Calculated properties

According to r2SCAN + spin-orbit coupling, AgSnSeF [P4/nmm] (remark: The undoped crystal's own electrons and holes change the coefficient by 10 μV/K or more up to 10¹⁸ per cm³ at 900 K, and the second set's often at heavier doping and lower temperature too. Those values hang on the gap, and on giving electrons and holes the same relaxation time. r2SCAN usually makes a gap too narrow. HSE06 gives these bands a gap of 1.60 eV) has an intrinsic S at T = 600 K (DOS scattering model) of -493 μV/K and an intrinsic S at T = 900 K (DOS scattering model) of -196 μV/K.
At the r2SCAN+rVV10 and r2SCAN level, triclinic ScPSe2S2 [P-1, triclinic] shows an electron–LO-phonon coupling constant αe of 1.20, a polaron binding energy E_pol (electron) of 42 meV, an electron effective mass including polaronic renormalisation of 1.5 m0, a hole Fröhlich coupling constant of 1.65, a binding energy of the hole polaron of 59 meV and a hole-polaron mass m_pol of 3.0 m0.
According to r2SCAN meta-GGA, Hf2ON2 [I4/mmm] has an average total dielectric constant (electronic + ionic) of 11.7, an average polar optical phonon (POP) energy of 93 meV and a mean phonon energy of 47 meV.
According to r2SCAN meta-GGA, La6Pd13Zn4 [Im-3m] has a frequency of the highest phonon mode of 195 cm⁻¹, a phonon band centre of 110 cm⁻¹, a ΘD from the first moment of the phonon DOS of 212 K, a width of the widest forbidden frequency range between phonon bands of 0 cm⁻¹, a zero-point energy (ZPE) of 20.5 meV per atom and a constant-volume specific heat capacity at 298 K of 0.225 kJ/(kg K).
At the r2SCAN meta-GGA level, rhombohedral VTaC2 [R-3m, rhombohedral] shows an E_form of -0.6 eV/atom.
According to r2SCAN meta-GGA, tetragonal LiBa4CuO10C2 [I-42m, tetragonal] (remark: signs depend on the cell's orientation) has an electro-optic coefficient r41 of -3.78 pm/V and an electro-optic coefficient r63 of -1.28 pm/V.
At the r2SCAN+rVV10 level, YSbS3 [P21/m] (remark: without LO-TO splitting) shows a maximum zone-center phonon frequency (no LO-TO splitting) of 340 cm⁻¹.
At the r2SCAN+rVV10 level, orthorhombic Bi2MgBa2 [Cmc21, orthorhombic] (remark: without LO-TO splitting) shows a maximum zone-center phonon frequency (no LO-TO splitting) of 219 cm⁻¹.